DFT results

r2SCAN+rVV10 run on orthorhombic Br1 Se1 Y1 (space group Pmmn) finished: magnetization M = 0.00 μB per atom
r2SCAN+rVV10 run on Ca3HgO4 (space group C2/m) finished: magnetization M = 0.00 μB per atom
r2SCAN+rVV10 run on hexagonal H1 Nb1 P2 (space group P63/mmc) finished: magnetization M = 0.00 μB per atom
r2SCAN meta-GGA run on rhombohedral Sb3 Sn2 Te2 (space group R-3m) finished: magnetization M = 0.00 μB per atom
r2SCAN meta-GGA run on Zn2SnGeN4 (space group Pmn21) finished: magnetization M = 0.00 μB per atom
r2SCAN+rVV10 run on hexagonal K1 Mo6 S6 (space group P-6) finished: magnetization M = 0.00 μB per atom
DFT (PBEsol) run on hexagonal Bi1 Sc1 (space group P63/mmc) finished: magnetization M = 0.00 μB per atom
r2SCAN meta-GGA run on tetragonal Rh1 Si2 Tc2 (space group I4/mmm) finished: magnetization M = 0.00 μB per atom
r2SCAN meta-GGA run on rhombohedral Bi2 C3 N6 (space group R-3c) finished: magnetization M = 0.00 μB per atom
DFT (PBEsol) run on LaRu2P2 (space group I4/mmm) finished: magnetization M = 0.00 μB per atom
r2SCAN+rVV10 run on tetragonal Br1 Cs2 F4 Ga1 (space group P4/mmm) finished: magnetization M = 0.00 μB per atom
r2SCAN meta-GGA run on tetragonal Ac2 O4 Zn1 (space group P4/nmm) finished: magnetization M = 0.00 μB per atom
optB86b-vdW run on orthorhombic Br6 Na1 O2 W2 (space group Immm) finished: magnetization M = 0.00 μB per atom
r2SCAN+rVV10 run on tetragonal Bi1 Pb2 Tb1 (space group P4/mmm) (remark: 4f moments left out) finished: magnetization M = 0.00 μB per atom
DFT (PBEsol) run on cubic P1 Si1 (space group Fm-3m) finished: magnetization M = 0.00 μB per atom
DFT (PBE) run on hexagonal Al1 Lu3 (space group P-62m) finished: magnetization M = 0.00 μB per atom
r2SCAN meta-GGA run on tetragonal Al1 Li1 O4 Ti1 (space group P4122) finished: magnetization M = 0.00 μB per atom
r2SCAN meta-GGA run on orthorhombic As2 Ba1 Pt1 (space group Cmcm) finished: magnetization M = 0.00 μB per atom
r2SCAN meta-GGA run on cubic F6 In2 Si1 (space group Fm-3m) finished: magnetization M = 0.00 μB per atom
r2SCAN meta-GGA run on Cr2CoP3 (space group P63/mmc) finished: magnetization M = 0.00 μB per atom
r2SCAN meta-GGA run on orthorhombic Li3 S4 Sb1 (space group Pmn21) finished: magnetization M = 0.00 μB per atom
r2SCAN meta-GGA run on Ca3Ir2PtSn3 (space group P-62m) finished: magnetization M = 0.00 μB per atom
r2SCAN+D4 run on tetragonal Br1 O1 Y1 (space group P4/nmm) finished: magnetization M = 0.00 μB per atom
r2SCAN meta-GGA run on tetragonal Be2 H3 Ni6 (space group P4/mmm) finished: magnetization M = 0.00 μB per atom
r2SCAN meta-GGA run on monoclinic O7 P1 V1 Zr1 (space group C2/m) finished: magnetization M = 0.00 μB per atom
HSE06 hybrid DFT run on monoclinic Al1 As2 Li1 O7 (space group C2) finished: magnetization M = 0.00 μB per atom
r2SCAN meta-GGA run on tetragonal Hg1 Na2 Sr2 (space group I4/mmm) finished: magnetization M = 0.00 μB per atom
r2SCAN meta-GGA run on tetragonal Al2 Sr1 Zn2 (space group I4/mmm) finished: magnetization M = 0.00 μB per atom
r2SCAN meta-GGA run on Zr2Pd (space group I4/mcm) finished: magnetization M = 0.00 μB per atom
r2SCAN+rVV10 run on LiIn2PS2 (space group P-4m2) finished: magnetization M = 0.00 μB per atom
DFT (PBE) run on cubic As1 O1 Rh1 (space group P213) finished: magnetization M = 0.00 μB per atom
r2SCAN meta-GGA run on NaMnO4 (space group I41/a) finished: magnetization M = 0.00 μB per atom